Calculated properties

DD-r²SCAN gives an O vacancy neighboring a Zn vacancy in wurtzite ZnO in P6$_3$mc (most favourable atomic arrangement for each defect charge) (remark: not checked against measurements) a trap level E$_t$ − E$_v$ (+2/+1) of 0.53 eV, a dε(+2/+1)/dP, referenced to the VBM of -29 meV/GPa and a pressure coefficient of the energy separation from the (+2/+1) level up to the CBM of 44 meV/GPa. DD-r²SCAN gives interstitial Fe next to interstitial H in diamond cubic Si in Fd-3m (net spin 3 μB at charge +2 and 2 μB at charge +1, in a metastable form at charge +2) (remark: one charge would lose its carrier to a band) a trap level E$_t$ − E$_v$ (+2/+1) of -0.07 eV and a trap depth E$_c$ − E$_t$ (+2/+1) of 1.22 eV. DD-PBE0 on r²SCAN geometries gives interstitial Mo in a-SiN:H with 20 at.% H (mean of per-cell minimum-energy sites) (remark: not checked against measurements; the glass is a bond-switching model; this method may prefer other sites) a trap level E$_t$ − E$_v$ (+1/0) of 3.44 eV. HSE predicts that WSe$_2$ (2H, freestanding monolayer, 4% biaxial tension) with Cl in place of one Se atom (remark: a shallow level, mostly set by the cell's size; depends on the cell's size; such values missed their lab check) has a trap level E$_t$ − E$_v$ (+1/0) of 1.02 eV, a donor ionization energy (+1/0) of 0.47 eV and a defect level ε(+1/0) with respect to the vacuum level of -4.57 eV. HSE gives Cu on a lattice site in cubic C in Fd$\bar{3}$m (most favourable atomic arrangement for each defect charge) an acceptor ionization energy (0/-1) of 2.72 eV, a dε(0/-1)/dP, referenced to the VBM of 2 meV/GPa and a pressure coefficient of the energy separation from the (0/-1) level up to the CBM of 3 meV/GPa. r²SCAN+rVV10 + spin-orbit coupling gives complex of Mo_W and a nearby H adatom in unsupported monolayer 2H-WS$_2$ (remark: the same atoms are lower as another defect; such values missed their lab check) a trap level E$_t$ − E$_v$ (+1/0) of 0.64 eV, a donor ionization energy (+1/0) of 1.07 eV and a defect level ε(+1/0) with respect to the vacuum level of -5.08 eV. r²SCAN with HSE06 band edges predicts that the Co interstitial in anosovite-type Ta$_3$N$_5$ (remark: a lower state may be missing; less sure for a partly filled d or f shell) has a trap level E$_t$ − E$_v$ (+2/+1) of 1.09 eV, a trap depth E$_c$ − E$_t$ (+2/+1) of 1.18 eV, a trap level E$_t$ − E$_v$ (+1/0) of 2.16 eV and a donor ionization energy (+1/0) of 0.11 eV. DD-RSH-CAM gives the Cl interstitial in monoclinic ScAl$_7$N$_8$ (scandium aluminum nitride) in Cm (alloy with an ordered atomic arrangement) (remark: a lower state may be missing; not converged with the cell's size; this method missed its lab check) an acceptor ionization energy (0/-1) of 3.48 eV and a trap depth E$_c$ − E$_t$ (0/-1) of 2.53 eV. DD-r²SCAN gives interstitial Ir in monoclinic HfO2 in P21/c (in its lowest form at each charge) (remark: not checked against measurements) a trap level E$_t$ − E$_v$ (+1/-1) of 4.78 eV, a dε(+1/-1)/dP, referenced to the VBM of -2 meV/GPa and a pressure coefficient of the energy separation from the (+1/-1) level up to the CBM of 10 meV/GPa. rev-vdW-DF2 predicts that Ta_Zr point defect in suspended monolayer 1T-ZrS$_2$ (remark: such values missed their lab check) has a trap level E$_t$ − E$_v$ (+1/0) of 0.86 eV, a donor ionization energy (+1/0) of 0.27 eV and a defect level ε(+1/0) with respect to the vacuum level of -5.73 eV. DD-RSH-CAM predicts that Al on Ga's site in ZnInGaO4 in R3m (remark: not converged with the cell's size; a charge may not be stable; the carriers may be the host's own; the host's gap may be too wide) has a trap level E$_t$ − E$_v$ (+2/+1) of 1.04 eV, a trap depth E$_c$ − E$_t$ (+2/+1) of 3.42 eV, a trap level E$_t$ − E$_v$ (+1/0) of 1.21 eV and a donor ionization energy (+1/0) of 3.26 eV. HISS gives the Ir interstitial in 4H-SiC in P6$_3$mc (spin state with total moment 0 μB for defect charge +1 and 1 μB for defect charge 0) (remark: this method missed its lab check) a trap level E$_t$ − E$_v$ (+1/0) of 2.12 eV and a donor ionization energy (+1/0) of 1.56 eV.